Relaxed structures from a DFT study of a neutral O atom on As's site in clean GaAs(001)-c(4×4)β

They can include metastable forms and reference structures, such as a clean host or a free molecule. Learned potentials proposed many of the starting structures, and made any amorphous part.

A slab (As61Ga48H12O, net moment 1 μB), relaxed in r2SCAN+rVV10 with the first 28 atoms held:
122
Lattice="11.2954 0 0 0 11.2954 0 0 0 32.5" pbc="T T F"
H 3.413 0.589 6
H 9.061 0.589 6
H 5.058 2.235 6
H 10.706 2.235 6
H 0.589 3.413 6
H 6.237 3.413 6
H 3.413 6.237 6
H 9.061 6.237 6
H 5.058 7.882 6
H 10.706 7.882 6
H 0.589 9.061 6
H 6.237 9.061 6
As 4.236 1.412 6.994
As 9.883 1.412 6.994
As 1.412 4.236 6.994
As 7.06 4.236 6.994
As 4.236 7.06 6.994
As 9.883 7.06 6.994
As 1.412 9.883 6.994
As 7.06 9.883 6.994
Ga 0 0 8.406
Ga 5.648 0 8.406
Ga 2.824 2.824 8.406
Ga 8.472 2.824 8.406
Ga 0 5.648 8.406
Ga 5.648 5.648 8.406
Ga 2.824 8.472 8.406
Ga 8.472 8.472 8.406
As 1.423 1.373 9.815
As 7.07 1.373 9.82
As 4.197 4.247 9.822
As 9.846 4.246 9.814
As 1.422 7.021 9.819
As 7.071 7.021 9.814
As 4.197 9.894 9.814
As 9.845 9.895 9.821
Ga 5.61 2.785 11.203
Ga 11.257 2.786 11.193
Ga 5.609 8.433 11.191
Ga 11.259 8.433 11.203
Ga 2.747 5.574 11.269
Ga 8.398 5.573 11.256
Ga 2.75 11.221 11.259
Ga 8.396 11.222 11.269
As 4.189 1.36 12.621
As 9.84 1.373 12.621
As 4.193 7.021 12.619
As 9.835 7.009 12.619
As 1.339 4.166 12.665
As 6.999 4.175 12.662
As 1.351 9.82 12.665
As 6.988 9.81 12.663
Ga 2.774 2.756 14.05
Ga 5.592 5.61 14.048
Ga 8.432 2.773 14.057
Ga 11.223 5.596 14.058
Ga 2.789 8.419 14.058
Ga 8.422 8.402 14.051
Ga 5.579 11.237 14.057
Ga 11.239 11.257 14.05
As 7.011 1.352 15.444
As 4.187 4.182 15.44
As 1.363 7.002 15.445
As 9.827 9.831 15.443
As 1.361 1.355 15.476
As 9.822 4.188 15.496
As 7.003 7.008 15.481
As 4.178 9.834 15.498
Ga 5.589 2.756 16.846
Ga 2.776 5.588 16.842
Ga 11.25 8.424 16.844
Ga 11.25 2.769 16.899
Ga 8.392 5.593 16.91
Ga 5.604 8.422 16.914
Ga 2.759 11.246 16.914
Ga 8.421 11.241 16.851
As 9.832 1.321 18.285
As 4.179 1.391 18.302
As 6.976 4.135 18.293
As 1.404 4.185 18.277
As 4.163 6.978 18.286
As 9.836 7.039 18.268
As 1.33 9.82 18.297
As 7.017 9.882 18.301
Ga 11.267 5.609 19.631
Ga 8.407 2.72 19.687
Ga 5.518 5.505 19.697
Ga 2.762 8.412 19.687
Ga 8.468 8.496 19.687
Ga 11.236 11.232 19.746
Ga 5.594 11.29 19.723
Ga 2.779 2.787 19.757
As 7.009 6.985 20.909
As 9.947 4.082 20.977
As 1.373 1.345 21.119
As 1.319 7.026 21.107
As 4.143 9.867 21.064
As 6.993 1.392 21.213
As 9.826 9.871 21.245
As 4.128 4.187 21.283
Ga 8.536 5.596 22.141
Ga 5.584 8.349 22.292
Ga 11.251 2.719 22.569
Ga 2.498 5.524 22.638
Ga 0.142 8.571 22.608
Ga 2.78 11.255 22.578
Ga 8.474 0.093 22.689
Ga 5.458 2.635 22.705
As 9.821 6.898 23.738
As 4.04 7.158 23.727
As 7.241 4.42 23.785
As 6.973 9.551 23.851
As 1.317 4.009 24.136
As 1.338 10.038 24.148
As 4.109 1.239 24.214
As 9.928 1.413 24.176
O 6.819 5.973 24.746
As 7.851 7.417 25.16
As 3.252 8.853 25.225
As 8.891 3.383 25.287
As 10.75 5.162 25.254
As 5.195 10.568 25.282

A slab (As61Ga48H12O, net moment 1 μB), relaxed in r2SCAN+rVV10 with the first 28 atoms held:
122
Lattice="11.2954 0 0 0 11.2954 0 0 0 32.5" pbc="T T F"
H 3.413 0.589 6
H 9.061 0.589 6
H 5.058 2.235 6
H 10.706 2.235 6
H 0.589 3.413 6
H 6.237 3.413 6
H 3.413 6.237 6
H 9.061 6.237 6
H 5.058 7.882 6
H 10.706 7.882 6
H 0.589 9.061 6
H 6.237 9.061 6
As 4.236 1.412 6.994
As 9.883 1.412 6.994
As 1.412 4.236 6.994
As 7.06 4.236 6.994
As 4.236 7.06 6.994
As 9.883 7.06 6.994
As 1.412 9.883 6.994
As 7.06 9.883 6.994
Ga 0 0 8.406
Ga 5.648 0 8.406
Ga 2.824 2.824 8.406
Ga 8.472 2.824 8.406
Ga 0 5.648 8.406
Ga 5.648 5.648 8.406
Ga 2.824 8.472 8.406
Ga 8.472 8.472 8.406
As 1.424 1.373 9.815
As 7.07 1.374 9.82
As 4.196 4.247 9.821
As 9.845 4.246 9.815
As 1.422 7.021 9.819
As 7.071 7.02 9.814
As 4.197 9.895 9.814
As 9.845 9.895 9.822
Ga 5.609 2.785 11.203
Ga 11.258 2.785 11.192
Ga 5.61 8.434 11.19
Ga 11.258 8.432 11.203
Ga 2.748 5.574 11.268
Ga 8.397 5.572 11.258
Ga 2.75 11.22 11.26
Ga 8.397 11.223 11.269
As 4.188 1.361 12.622
As 9.843 1.373 12.621
As 4.195 7.021 12.617
As 9.834 7.009 12.62
As 1.339 4.166 12.664
As 6.996 4.174 12.664
As 1.351 9.819 12.666
As 6.988 9.812 12.661
Ga 8.42 8.405 14.05
Ga 2.772 2.757 14.051
Ga 8.435 2.774 14.055
Ga 5.589 5.611 14.051
Ga 11.223 5.593 14.057
Ga 2.791 8.417 14.057
Ga 5.581 11.239 14.056
Ga 11.238 11.254 14.052
As 7.018 1.349 15.441
As 4.179 4.186 15.444
As 1.364 7 15.442
As 9.826 9.828 15.445
As 1.359 1.357 15.476
As 9.819 4.193 15.497
As 7.006 7.008 15.479
As 4.183 9.832 15.495
Ga 5.606 2.77 16.831
Ga 11.25 8.417 16.843
Ga 11.236 2.76 16.898
Ga 2.759 5.583 16.854
Ga 8.403 5.611 16.917
Ga 5.604 8.416 16.912
Ga 2.763 11.247 16.905
Ga 8.421 11.236 16.858
As 9.82 1.322 18.297
As 4.205 1.393 18.269
As 1.364 4.188 18.285
As 6.985 4.153 18.286
As 4.155 6.979 18.285
As 9.852 7.043 18.296
As 1.326 9.822 18.283
As 7.03 9.856 18.306
Ga 8.403 2.742 19.693
Ga 2.79 2.787 19.695
Ga 5.532 5.524 19.691
Ga 11.234 5.588 19.694
Ga 2.739 8.407 19.678
Ga 8.496 8.503 19.729
Ga 11.226 11.213 19.741
Ga 5.606 11.281 19.694
As 7.037 6.973 20.938
As 4.131 9.881 21.02
As 1.428 1.31 21.052
As 9.895 4.081 21.062
As 1.321 7.02 21.13
As 6.982 1.393 21.181
As 4.123 4.179 21.225
As 9.84 9.9 21.307
Ga 5.632 8.441 22.217
Ga 8.412 5.512 22.307
Ga 0.082 2.693 22.487
Ga 5.408 2.59 22.647
Ga 2.565 5.537 22.616
Ga 2.763 11.216 22.565
Ga 8.567 0.287 22.701
Ga 0.084 8.481 22.663
As 4.234 7.151 23.718
As 6.842 4.365 23.757
As 9.718 6.84 23.844
As 6.972 9.736 23.768
As 1.376 4.022 24.105
As 1.381 9.947 24.143
As 4.035 1.255 24.175
As 10.07 1.619 24.252
O 9.426 3.389 24.609
As 10.535 4.724 25.168
As 5.981 6.14 25.168
As 7.876 7.878 25.206
As 3.308 8.849 25.252
As 5.18 10.637 25.255

A slab (As61Ga48H12O, net moment 1 μB), relaxed in r2SCAN+rVV10 with the first 28 atoms held:
122
Lattice="11.2954 0 0 0 11.2954 0 0 0 32.5" pbc="T T F"
H 3.413 0.589 6
H 9.061 0.589 6
H 5.058 2.235 6
H 10.706 2.235 6
H 0.589 3.413 6
H 6.237 3.413 6
H 3.413 6.237 6
H 9.061 6.237 6
H 5.058 7.882 6
H 10.706 7.882 6
H 0.589 9.061 6
H 6.237 9.061 6
As 4.236 1.412 6.994
As 9.883 1.412 6.994
As 1.412 4.236 6.994
As 7.06 4.236 6.994
As 4.236 7.06 6.994
As 9.883 7.06 6.994
As 1.412 9.883 6.994
As 7.06 9.883 6.994
Ga 0 0 8.406
Ga 5.648 0 8.406
Ga 2.824 2.824 8.406
Ga 8.472 2.824 8.406
Ga 0 5.648 8.406
Ga 5.648 5.648 8.406
Ga 2.824 8.472 8.406
Ga 8.472 8.472 8.406
As 1.423 1.373 9.816
As 7.072 1.373 9.818
As 4.198 4.247 9.823
As 9.844 4.246 9.814
As 1.423 7.021 9.819
As 7.07 7.02 9.815
As 4.196 9.895 9.813
As 9.845 9.894 9.821
Ga 5.614 2.785 11.202
Ga 11.256 2.787 11.193
Ga 5.608 8.434 11.19
Ga 11.26 8.433 11.202
Ga 2.747 5.575 11.269
Ga 8.395 5.569 11.258
Ga 2.751 11.221 11.26
Ga 8.397 11.223 11.268
As 4.193 1.362 12.618
As 9.84 1.373 12.621
As 4.193 7.022 12.62
As 9.832 7.008 12.614
As 1.337 4.169 12.664
As 7.001 4.167 12.67
As 1.352 9.82 12.666
As 6.986 9.813 12.66
Ga 2.779 2.76 14.042
Ga 5.589 5.608 14.047
Ga 8.419 8.402 14.043
Ga 11.24 11.259 14.049
Ga 8.438 2.765 14.07
Ga 11.218 5.597 14.056
Ga 2.788 8.419 14.063
Ga 5.582 11.242 14.057
As 4.175 4.192 15.442
As 1.35 7.006 15.445
As 9.824 9.829 15.435
As 7.012 1.344 15.458
As 1.371 1.359 15.466
As 9.831 4.186 15.504
As 7.01 7.001 15.471
As 4.183 9.837 15.497
Ga 5.589 2.772 16.838
Ga 2.747 5.588 16.849
Ga 11.237 8.43 16.846
Ga 11.279 2.772 16.902
Ga 8.399 5.597 16.912
Ga 5.607 8.41 16.898
Ga 8.424 11.221 16.863
Ga 2.761 11.253 16.909
As 9.857 1.317 18.261
As 4.181 1.406 18.287
As 1.403 4.192 18.323
As 6.967 4.158 18.287
As 4.131 7 18.266
As 9.852 7.026 18.286
As 1.32 9.831 18.288
As 7.039 9.819 18.307
Ga 8.444 2.738 19.629
Ga 5.598 11.263 19.648
Ga 5.471 5.532 19.667
Ga 11.259 5.615 19.698
Ga 2.731 8.424 19.687
Ga 8.48 8.43 19.74
Ga 2.811 2.797 19.788
Ga 11.248 11.241 19.751
As 9.882 4.118 21.015
As 6.94 6.95 20.957
As 4.106 9.925 21.013
As 7.054 1.334 21.055
As 1.365 1.383 21.129
As 1.359 7.013 21.17
As 9.866 9.837 21.248
As 4.19 4.2 21.322
Ga 5.531 8.437 22.228
Ga 8.256 5.389 22.253
Ga 2.836 0.063 22.572
Ga 8.512 0.114 22.593
Ga 5.782 2.729 22.579
Ga 11.235 2.76 22.569
Ga 2.542 5.514 22.715
Ga 0.147 8.539 22.664
O 7.343 3.955 23.205
As 9.549 6.897 23.719
As 6.901 9.772 23.71
As 4.224 7.204 23.854
As 4.24 1.443 24.1
As 9.816 1.487 24.114
As 1.428 10.074 24.148
As 1.153 4.115 24.223
As 8.365 3.366 24.71
As 10.324 5.057 25.161
As 6.043 6.329 25.218
As 7.825 8.031 25.202
As 5.234 10.782 25.241
As 3.334 9.015 25.3

A slab (As61Ga48H12O, net moment 1 μB), relaxed in r2SCAN+rVV10 with the first 28 atoms held:
122
Lattice="11.2954 0 0 0 11.2954 0 0 0 32.5" pbc="T T F"
H 3.413 0.589 6
H 9.061 0.589 6
H 5.058 2.235 6
H 10.706 2.235 6
H 0.589 3.413 6
H 6.237 3.413 6
H 3.413 6.237 6
H 9.061 6.237 6
H 5.058 7.882 6
H 10.706 7.882 6
H 0.589 9.061 6
H 6.237 9.061 6
As 4.236 1.412 6.994
As 9.883 1.412 6.994
As 1.412 4.236 6.994
As 7.06 4.236 6.994
As 4.236 7.06 6.994
As 9.883 7.06 6.994
As 1.412 9.883 6.994
As 7.06 9.883 6.994
Ga 0 0 8.406
Ga 5.648 0 8.406
Ga 2.824 2.824 8.406
Ga 8.472 2.824 8.406
Ga 0 5.648 8.406
Ga 5.648 5.648 8.406
Ga 2.824 8.472 8.406
Ga 8.472 8.472 8.406
As 1.423 1.374 9.816
As 7.07 1.373 9.82
As 4.196 4.247 9.821
As 9.845 4.247 9.814
As 1.423 7.021 9.82
As 7.071 7.021 9.814
As 4.198 9.895 9.814
As 9.845 9.895 9.821
Ga 5.608 2.783 11.201
Ga 11.257 2.786 11.194
Ga 5.611 8.433 11.191
Ga 11.259 8.434 11.202
Ga 2.747 5.573 11.269
Ga 8.397 5.573 11.257
Ga 2.752 11.222 11.259
Ga 8.396 11.222 11.27
As 4.188 1.362 12.625
As 9.841 1.373 12.621
As 4.196 7.019 12.618
As 9.834 7.01 12.618
As 1.338 4.166 12.667
As 6.995 4.172 12.66
As 1.354 9.821 12.663
As 6.988 9.811 12.665
Ga 5.59 5.605 14.049
Ga 11.243 11.258 14.049
Ga 2.771 2.757 14.055
Ga 8.428 2.772 14.054
Ga 11.222 5.598 14.057
Ga 2.792 8.418 14.054
Ga 8.423 8.403 14.052
Ga 5.581 11.24 14.059
As 7.014 1.352 15.448
As 4.179 4.186 15.447
As 1.363 7.007 15.441
As 9.836 9.831 15.441
As 1.358 1.357 15.482
As 9.816 4.189 15.49
As 7.01 6.997 15.476
As 4.179 9.834 15.495
Ga 5.586 2.758 16.844
Ga 2.757 5.59 16.849
Ga 11.258 8.428 16.848
Ga 11.235 2.772 16.898
Ga 8.404 5.597 16.918
Ga 5.607 8.41 16.896
Ga 2.758 11.242 16.914
Ga 8.436 11.243 16.85
As 9.833 1.325 18.302
As 4.184 1.382 18.293
As 6.977 4.14 18.289
As 1.364 4.199 18.282
As 4.145 6.997 18.276
As 9.867 7.031 18.281
As 1.324 9.828 18.311
As 7.052 9.842 18.272
Ga 8.408 2.735 19.695
Ga 2.737 2.775 19.713
Ga 5.517 5.534 19.662
Ga 11.259 5.613 19.703
Ga 2.749 8.417 19.705
Ga 8.513 8.489 19.696
Ga 5.621 11.238 19.658
Ga 11.246 11.246 19.776
As 7.027 6.985 20.889
As 9.894 4.105 21.039
As 4.158 9.886 21.035
As 6.992 1.328 21.149
As 1.384 1.358 21.151
As 4.086 4.201 21.189
As 1.343 7.036 21.178
As 9.849 9.876 21.287
Ga 8.394 5.54 22.238
Ga 5.614 8.39 22.216
Ga 5.268 2.476 22.453
Ga 2.95 0.094 22.592
Ga 11.247 2.742 22.585
Ga 8.489 0.136 22.689
Ga 2.528 5.479 22.652
Ga 0.194 8.615 22.684
O 4.198 1.274 23.264
As 6.995 4.198 23.723
As 9.726 6.92 23.745
As 4.33 6.984 23.719
As 6.942 9.617 23.838
As 9.922 1.426 24.189
As 1.262 4.055 24.19
As 1.607 10.038 24.195
As 6.095 6.008 25.184
As 7.926 7.803 25.229
As 8.777 3.349 25.251
As 10.621 5.172 25.262
As 3.421 8.667 25.274
As 5.166 10.405 25.317

A slab (As61Ga48H12O, net moment 1 μB), relaxed in r2SCAN+rVV10 with the first 28 atoms held:
122
Lattice="11.2954 0 0 0 11.2954 0 0 0 32.5" pbc="T T F"
H 3.413 0.589 6
H 9.061 0.589 6
H 5.058 2.235 6
H 10.706 2.235 6
H 0.589 3.413 6
H 6.237 3.413 6
H 3.413 6.237 6
H 9.061 6.237 6
H 5.058 7.882 6
H 10.706 7.882 6
H 0.589 9.061 6
H 6.237 9.061 6
As 4.236 1.412 6.994
As 9.883 1.412 6.994
As 1.412 4.236 6.994
As 7.06 4.236 6.994
As 4.236 7.06 6.994
As 9.883 7.06 6.994
As 1.412 9.883 6.994
As 7.06 9.883 6.994
Ga 0 0 8.406
Ga 5.648 0 8.406
Ga 2.824 2.824 8.406
Ga 8.472 2.824 8.406
Ga 0 5.648 8.406
Ga 5.648 5.648 8.406
Ga 2.824 8.472 8.406
Ga 8.472 8.472 8.406
As 1.423 1.375 9.814
As 7.071 1.373 9.819
As 4.2 4.243 9.827
As 9.844 4.248 9.813
As 1.422 7.021 9.82
As 7.069 7.02 9.812
As 4.196 9.896 9.812
As 9.845 9.894 9.823
Ga 5.616 2.778 11.212
Ga 11.259 2.79 11.19
Ga 5.606 8.431 11.186
Ga 11.259 8.433 11.206
Ga 2.748 5.574 11.269
Ga 8.395 5.573 11.255
Ga 2.749 11.222 11.257
Ga 8.395 11.224 11.269
As 4.191 1.35 12.627
As 9.844 1.377 12.616
As 4.191 7.023 12.618
As 9.829 7.009 12.619
As 1.337 4.169 12.665
As 7.006 4.173 12.669
As 1.353 9.824 12.666
As 6.984 9.807 12.655
Ga 2.777 2.758 14.043
Ga 5.588 5.607 14.044
Ga 8.414 8.406 14.048
Ga 11.238 11.264 14.048
Ga 8.454 2.778 14.064
Ga 11.218 5.6 14.058
Ga 2.788 8.422 14.06
Ga 5.575 11.214 14.064
As 7.015 1.347 15.418
As 4.17 4.196 15.436
As 1.342 7.023 15.44
As 9.82 9.838 15.432
As 1.369 1.359 15.471
As 9.85 4.187 15.52
As 7.003 7 15.475
As 4.183 9.805 15.526
Ga 5.594 2.754 16.8
Ga 2.738 5.605 16.833
Ga 8.42 11.25 16.838
Ga 0.007 2.776 16.934
Ga 8.406 5.611 16.908
Ga 5.597 8.359 16.948
Ga 11.231 8.445 16.852
Ga 2.749 11.24 16.909
As 6.985 4.124 18.243
As 9.846 1.333 18.264
As 4.185 1.403 18.256
As 1.445 4.217 18.347
As 4.125 6.907 18.337
As 9.852 7.036 18.287
As 1.316 9.834 18.306
As 7.022 9.858 18.267
Ga 8.429 2.747 19.641
Ga 5.59 11.277 19.638
Ga 5.401 5.267 19.702
Ga 11.263 5.621 19.704
Ga 2.719 8.398 19.696
Ga 8.451 8.482 19.678
Ga 11.265 0.01 19.752
Ga 2.978 2.9 19.789
O 4.439 3.867 20.72
As 6.861 6.96 20.815
As 9.848 4.161 21.028
As 4.064 9.946 20.991
As 6.962 1.419 21.069
As 1.372 1.53 21.116
As 1.338 7.01 21.192
As 9.831 9.905 21.239
Ga 5.286 2.817 22.213
Ga 8.357 5.67 22.164
Ga 5.501 8.426 22.156
Ga 2.689 0.034 22.515
Ga 8.44 0.184 22.601
Ga 11.188 2.836 22.623
Ga 0.108 8.566 22.657
Ga 2.449 5.503 22.829
As 6.86 4.412 23.568
As 6.863 9.765 23.649
As 9.607 7 23.751
As 4.191 7.168 23.762
As 4.01 1.515 23.926
As 9.79 1.498 24.147
As 1.391 10.043 24.146
As 1.072 4.15 24.337
As 8.511 3.363 25.134
As 6.007 6.162 25.132
As 5.171 10.886 25.077
As 7.797 7.993 25.15
As 3.378 9.033 25.226
As 10.326 5.203 25.3

A slab (As61Ga48H12O, net moment 1 μB), relaxed in r2SCAN+rVV10 with the first 28 atoms held:
122
Lattice="11.2954 0 0 0 11.2954 0 0 0 32.5" pbc="T T F"
H 3.413 0.589 6
H 9.061 0.589 6
H 5.058 2.235 6
H 10.706 2.235 6
H 0.589 3.413 6
H 6.237 3.413 6
H 3.413 6.237 6
H 9.061 6.237 6
H 5.058 7.882 6
H 10.706 7.882 6
H 0.589 9.061 6
H 6.237 9.061 6
As 4.236 1.412 6.994
As 9.883 1.412 6.994
As 1.412 4.236 6.994
As 7.06 4.236 6.994
As 4.236 7.06 6.994
As 9.883 7.06 6.994
As 1.412 9.883 6.994
As 7.06 9.883 6.994
Ga 0 0 8.406
Ga 5.648 0 8.406
Ga 2.824 2.824 8.406
Ga 8.472 2.824 8.406
Ga 0 5.648 8.406
Ga 5.648 5.648 8.406
Ga 2.824 8.472 8.406
Ga 8.472 8.472 8.406
As 1.424 1.373 9.814
As 7.071 1.372 9.82
As 4.194 4.249 9.827
As 9.846 4.245 9.812
As 1.423 7.021 9.819
As 7.07 7.02 9.812
As 4.198 9.894 9.813
As 9.845 9.894 9.823
Ga 5.611 2.784 11.202
Ga 11.259 2.786 11.191
Ga 5.61 8.432 11.189
Ga 11.26 8.431 11.202
Ga 2.743 5.579 11.277
Ga 8.394 5.569 11.253
Ga 2.753 11.222 11.256
Ga 8.398 11.222 11.273
As 4.192 1.358 12.621
As 9.846 1.374 12.621
As 4.195 7.028 12.624
As 9.83 7.006 12.612
As 1.329 4.169 12.67
As 7.001 4.169 12.663
As 1.355 9.822 12.66
As 6.988 9.807 12.662
Ga 2.775 2.76 14.043
Ga 5.59 5.605 14.044
Ga 8.423 8.397 14.048
Ga 11.247 11.255 14.048
Ga 8.439 2.771 14.06
Ga 11.198 5.592 14.063
Ga 2.795 8.437 14.064
Ga 5.584 11.235 14.058
As 7.031 1.335 15.44
As 4.189 4.176 15.436
As 1.354 7.007 15.418
As 9.832 9.827 15.433
As 1.366 1.361 15.471
As 9.8 4.189 15.525
As 7.007 6.996 15.475
As 4.181 9.856 15.52
Ga 5.612 2.744 16.824
Ga 2.749 5.587 16.81
Ga 11.257 8.426 16.829
Ga 2.771 0 16.942
Ga 11.245 2.754 16.9
Ga 5.618 8.412 16.899
Ga 8.44 11.225 16.861
Ga 8.355 5.591 16.956
As 4.129 6.987 18.236
As 9.838 1.318 18.3
As 4.221 1.446 18.339
As 6.908 4.12 18.342
As 1.4 4.182 18.262
As 9.861 7.024 18.26
As 1.331 9.842 18.271
As 7.034 9.849 18.295
Ga 11.275 5.592 19.638
Ga 2.751 8.426 19.642
Ga 8.4 2.715 19.698
Ga 5.269 5.404 19.699
Ga 8.485 8.448 19.678
Ga 5.62 11.266 19.706
Ga 2.903 2.974 19.787
Ga 0.008 11.267 19.752
O 3.865 4.441 20.711
As 6.963 6.858 20.817
As 9.947 4.065 20.991
As 4.162 9.848 21.028
As 1.533 1.37 21.115
As 1.423 6.959 21.069
As 7.009 1.339 21.194
As 9.904 9.831 21.24
Ga 2.822 5.28 22.21
Ga 8.424 5.496 22.16
Ga 5.672 8.357 22.162
Ga 0.038 2.689 22.513
Ga 0.186 8.44 22.6
Ga 2.836 11.187 22.624
Ga 8.565 0.109 22.658
Ga 5.493 2.457 22.822
As 4.416 6.857 23.565
As 9.767 6.861 23.647
As 7.166 4.187 23.765
As 7.002 9.606 23.751
As 1.521 4.006 23.925
As 10.046 1.391 24.144
As 1.499 9.787 24.148
As 4.15 1.073 24.336
As 10.891 5.17 25.074
As 6.165 6.007 25.132
As 7.997 7.796 25.15
As 3.366 8.508 25.132
As 9.037 3.378 25.225
As 5.203 10.324 25.297

A slab (As61Ga48H12O), relaxed in r2SCAN+rVV10 with the first 28 atoms held:
122
Lattice="11.2954 0 0 0 11.2954 0 0 0 32.5" pbc="T T F"
H 3.413 0.589 6
H 9.061 0.589 6
H 5.058 2.235 6
H 10.706 2.235 6
H 0.589 3.413 6
H 6.237 3.413 6
H 3.413 6.237 6
H 9.061 6.237 6
H 5.058 7.882 6
H 10.706 7.882 6
H 0.589 9.061 6
H 6.237 9.061 6
As 4.236 1.412 6.994
As 9.883 1.412 6.994
As 1.412 4.236 6.994
As 7.06 4.236 6.994
As 4.236 7.06 6.994
As 9.883 7.06 6.994
As 1.412 9.883 6.994
As 7.06 9.883 6.994
Ga 0 0 8.406
Ga 5.648 0 8.406
Ga 2.824 2.824 8.406
Ga 8.472 2.824 8.406
Ga 0 5.648 8.406
Ga 5.648 5.648 8.406
Ga 2.824 8.472 8.406
Ga 8.472 8.472 8.406
As 1.424 1.372 9.815
As 7.072 1.374 9.817
As 4.197 4.246 9.819
As 9.842 4.249 9.821
As 1.422 7.02 9.818
As 7.071 7.021 9.813
As 4.197 9.894 9.816
As 9.846 9.894 9.819
Ga 5.612 2.785 11.2
Ga 11.259 2.784 11.193
Ga 5.611 8.432 11.191
Ga 11.258 8.431 11.2
Ga 2.746 5.571 11.264
Ga 8.391 5.579 11.267
Ga 2.75 11.22 11.263
Ga 8.399 11.224 11.264
As 4.193 1.362 12.62
As 9.845 1.367 12.62
As 4.191 7.015 12.613
As 9.831 7.021 12.626
As 1.345 4.162 12.664
As 6.986 4.175 12.67
As 1.349 9.813 12.664
As 6.991 9.816 12.657
Ga 8.438 2.774 14.045
Ga 11.221 5.591 14.045
Ga 2.784 2.756 14.054
Ga 5.567 5.604 14.061
Ga 2.79 8.41 14.052
Ga 8.425 8.428 14.061
Ga 5.585 11.239 14.052
Ga 11.239 11.245 14.054
As 7.017 1.359 15.434
As 1.357 6.994 15.434
As 1.38 1.337 15.466
As 4.157 4.187 15.481
As 9.832 4.179 15.482
As 7.002 7.01 15.455
As 4.184 9.828 15.482
As 9.824 9.854 15.481
Ga 5.605 2.755 16.842
Ga 11.26 8.41 16.843
Ga 8.422 0.002 16.891
Ga 11.269 2.747 16.872
Ga 2.706 5.582 16.891
Ga 8.398 5.606 16.872
Ga 5.604 8.412 16.89
Ga 2.775 11.229 16.912
As 4.204 1.383 18.281
As 9.857 1.399 18.339
As 1.316 4.153 18.346
As 7 4.166 18.266
As 4.149 6.976 18.261
As 9.843 7.009 18.259
As 1.331 9.806 18.288
As 7.034 9.861 18.268
Ga 2.814 2.788 19.733
Ga 8.554 2.962 19.729
Ga 5.53 5.529 19.654
Ga 11.046 5.458 19.729
Ga 2.719 8.35 19.679
Ga 8.484 8.476 19.654
Ga 11.219 11.199 19.733
Ga 5.657 11.294 19.679
O 9.611 4.398 20.594
As 7.056 6.953 20.874
As 1.428 1.286 21.038
As 4.176 9.834 20.987
As 7.144 1.404 21.121
As 1.311 6.866 21.12
As 4.223 4.127 21.225
As 9.883 9.786 21.225
Ga 8.609 5.4 21.91
Ga 5.637 8.374 22.224
Ga 2.824 11.184 22.523
Ga 8.545 0.038 22.624
Ga 5.564 2.53 22.611
Ga 2.676 5.464 22.623
Ga 0.185 8.445 22.61
Ga 0.358 2.357 22.897
As 7.282 4.166 23.56
As 9.844 6.728 23.559
As 4.336 7.049 23.765
As 6.96 9.675 23.767
As 4.056 1.3 24.099
As 1.415 9.951 24.1
As 9.999 1.243 24.214
As 1.471 4.012 24.216
As 6.28 5.947 24.998
As 8.063 7.729 24.997
As 8.914 3.282 25.17
As 10.727 5.096 25.168
As 3.354 8.838 25.214
As 5.171 10.657 25.215
